DFT results

CdTlP<sub>3</sub>O<sub>6</sub> in R3 by PBEsol -> elastic constant C33 96.02 GPa, elastic constant C44 16.85 GPa, Poisson's ratio (Hill average) 0.317, longitudinal speed of sound in a polycrystal 3.688 km/s, transverse speed of sound in a polycrystal 1.910 km/s, elastic Debye temperature 247.8 K